First-principles data

* KTlBr₂ in P4/mmm: PET-OMAD-S (machine-learned potential) incompressibility 19 GPa
* Cu₂HgSnSe₂STe in Cm: DFT-r2SCAN ΔHf -0.31 eV/atom
* MoWAl in Fmm2: DFT-r2SCAN EPC constant λ 1.002, average distance an electron travels between collisions at 300 K 2.751 nm
* ordered SnS₁.₅Se₀.₅ in Pm: vdW-DF-cx volume per atom 24.0 Å3/atom
* Li₂AcBSe₄ in I4̄2m: AK13 directionally averaged hole effective mass (harmonic mean) 0.796 m0
* Au₂CrO₂ in P3̄m1, +1% equibiaxial strain in (0001), other strain components zero: DFT (LDA) (remark: doubtful: the k-mesh, or the interpolation on it, may be too coarse) magnetization M 0.54 μB/atom
* Mo2BSn in P63/mmc: PET-OMat-S (machine-learned potential) ΔHf -0.13 eV/atom
* MgCuAl in Cmcm: DFT-HSE06 (remark: doubtful: it includes the strain energy of another functional's geometry) ΔHf -0.15 eV/atom
* Na₃InP₂ in Ibam, -1% biaxial strain parallel to (001): DFT-r2SCAN E(ε) − E(0) 0.643 meV/atom, mean biaxial stress (tension positive) -0.414 GPa
* Sn₂GeSSe₅ in P3m1: DFT (LDA) volume per atom 22.9 Å3/atom
* PdNiF₆ in R3̄: DFT-r2SCAN (remark: without LO-TO splitting) top zone-centre optical mode 569 cm⁻¹
* Hf₂MnVPt₄ in Cmmm, using the Mo₂MnVPt₄ cell parameters: DFT-r2SCAN magnetization M 0.70 μB/atom